Simulation summary

At the PBEsol ΔSCF on r2SCAN+rVV10 geometries level, a surface Ta atom (bonded to 10 Ta, and to N of the adsorbate; 0.3 Å above the adsorbate-free surface's top heavy atom; one of 4 alike) beside the adsorbed product of the step Hf(NMe2)4 → Hf(NMe2)3* + NMe2* on uncovered (110) face of tantalum (coverage 0.81 per nm²) (remark: its lab check passed, but had no case like this; the product may have lower forms) shows a binding energy of the Ta 4f7/2 photoemission line (zero at the Fermi level, calibrated using one measured line) of 22.13 eV and a Ta 4f7/2 relative binding energy (substrate line set to zero) of 0.57 eV.

At the DFT-r2SCAN level, an O atom (bonded to 3 In and 1 Ga; to 3 In without the defect; 2.64 Å from the defect) at an O vacancy holding one H (charge -1; as H on metal; the missing O was bonded to 3 In and 1 Ga; nearest metals In at 2.2 Å, In at 2.6 Å, Ga at 2.7 Å, In at 2.8 Å and In at 3.3 Å) in non-crystalline In–Ga–Zn oxide with [In]:[Ga]:[Zn] = 5:1:6 (remark: not checked against measurements; a learned potential made the glass; it may ionize in a larger cell; metals trap two of the electrons, and in HSE06 such forms are almost never as stable as charge +1; without the cell's charged background, about 0.2 eV higher per unit of positive charge; with the core hole its sign may differ) shows an O 1s binding energy shift without final-state effects, relative to the O average in the defect-free film of 0.78 eV and an initial-state ΔBE(O 1s) vs. the same atom without the defect of 1.08 eV.

At the DFT-HSE06 level, an O vacancy with added Cl near the Al2SiO5/GaN(0001) interface (0.8 Å into the amorphous Al2SiO5 from interface 1, the Ga face, (0001), of GaN against Al2SiO5) (remark: one site in one model; shallow levels aren't counted) shows a stable charge state for EF from EV to EC in GaN of 1 e.

According to PBEsol ΔSCF on r2SCAN+rVV10 geometries, a surface Zn atom (bonded to 3 O, and to I of the adsorbate; 1.4 Å below the adsorbate-free surface's top heavy atom) beside the adsorbed product of the step O-H* + SnI4 → O-SnI3* + HI on hydroxylated wurtzite ZnO(0001), with 5.6 bridging OH per nm² (coverage 0.92 per nm²) (remark: its lab check passed, but had no case like this; the slab has an unscreened polarization field; the slab's own field lowers the top's lines by roughly 0.2 eV against the substrate's; its calibration, in a metal, may not carry over; the product may have lower forms) has a Zn 2p3/2 core ionization energy (relative to the vacuum level of the surface with no adsorbate, calibrated using one experimental peak) of 1024.31 eV.

According to DFT-r2SCAN, Ti-doped GaN (P63mc, 6.25% of Ga sites substituted, 2.7×10²¹ cm⁻³) (periodic array of neutral dopants, at the undoped r2SCAN lattice, site symmetry m, no spin-orbit coupling) (remark: not checked against measurements; another form is close in energy, and other methods may prefer it; dopant states pin the Fermi level, so the carrier count is an estimate) has an rms electron–impurity matrix element times supercell volume at momentum transfer 0.61 Å⁻¹, 1.21 eV from the band edge of 33 eV Å³.

At the PBEsol on HSE06 geometries level, an O vacancy with added H (charge +3; 1.6 Å into the amorphous Al2O3 from the interface; nearest its centre are H at 0.0 Å, O at 1.0 Å and O at 1.7 Å) in a stack of amorphous Al2O3 on β-Ga2O3(-201) (remark: atoms' shifts narrowly missed their lab check; one small model of the interface; the glass has partly ordered; includes a wider rearrangement of the stack; atoms move off their sites; the passivant doesn't stay bonded at the defect) shows an initial-state O 1s binding energy shift due to the defect, for a single atom 1.0 Å from the defect centre of 1.80 eV, an initial-state O 1s binding energy shift due to the defect, for a single atom 1.7 Å from the defect centre of 0.40 eV, an initial-state Al 2p binding energy shift due to the defect, for a single atom 2.2 Å from the defect centre of 0.44 eV, an initial-state Al 2p binding energy shift due to the defect, for a single atom 2.4 Å from the defect centre of 0.80 eV, an initial-state Al 2p binding energy shift due to the defect, for a single atom 2.6 Å from the defect centre of -0.05 eV and an initial-state O 1s binding energy shift due to the defect, for a single atom 2.6 Å from the defect centre of 0.75 eV.

At the DFT-r2SCAN level, O on C's site next to interstitial H in 4H-SiC [P63mc] (on the hexagonal site of C, net spin 0 μB at charge +3 and 1 μB at charge +2) (remark: one charge is never the lowest (negative U); the pair isn't bound at some charges; this method missed its lab check) shows a (2+/3+) CTL above the VBM of 0.99 eV and a (2+/3+) CTL below the CBM of 1.62 eV.

At the HSE06 ΔSCF on r2SCAN+rVV10 geometries level, a Si atom (in SiH3; bonded to 3 H, and to Ge of the surface) of reacted SiH3Cl (split into SiH3 (on Ge) and Cl (on Ge)) on clean (100) surface of germanium with p(2×2) ordering of buckled dimers (coverage 0.78 per nm²) (remark: not checked against measurements; other products may be lower) shows a Si 2p3/2 CLS (reference: Si bonded to 3 H and Cl in SiH3Cl gas) of -3.19 eV.

According to DFT-r2SCAN, layered h-AlN (constrained flat) with 6.25 cat.% Ca and charge-compensating nitrogen vacancies (2.08% of N sites) (stress-free, one quasi-random Al45Ca3N47 cell) (remark: not checked against measurements) has a ΔE vs. wurtzite (B4) of 190.6 meV per formula unit.

According to RPBE//rev-vdW-DF2, the reaction 3/7 Mo5Si3(s) + Si3H8(g) → 15/7 MoSi2(s) + 4 H2(g) (remark: not checked against measurements) has an E_elec(products) − E_elec(reactants) of -1.88 eV, a ΔG_rxn (200 °C, each gas at 1 bar) of -3.23 eV, a ΔG_rxn (300 °C, each gas at 1 bar) of -3.48 eV and a ΔG_rxn (400 °C, each gas at 1 bar) of -3.73 eV.

At the HSE06 + one-dimensional multiphonon theory level, a Ni atom occupying a Cd lattice site (Ni_{Cd}) in CdTe (net spin 2 μB at charge 0 and 1 μB at charge -1) (remark: other routes probably dominate; depends on where the coupling is taken; such values missed their lab check badly, and real capture can be far faster) shows an electron capture cross-section σn at 300 K via direct multiphonon emission, defect charge q = 0 before capture of 4.6e-23 cm², an electron capture cross-section σn at 150 K via direct multiphonon emission, defect charge q = 0 before capture of 5.9e-24 cm², an electron capture cross-section σn at 450 K via direct multiphonon emission, defect charge q = 0 before capture of 9.6e-23 cm², a Cn (300 K, direct multiphonon capture, defect charge q = 0 before capture) of 1.7e-15 cm³/s and an Ea of the electron capture cross section around 300 K, defect initially in charge state 0 of 0.06 eV.

At the DFT-r2SCAN level, a Ta atom occupying a Hf lattice site (Ta_{Hf}) in ordered Hf0.5Zr0.5O2 [Pc] (net spin 0 μB at charge +1 and 1 μB at charge 0) (remark: this method missed its lab check) shows a (0/+) CTL above the VBM of 3.94 eV and a (0/+) CTL below the CBM of 0.53 eV.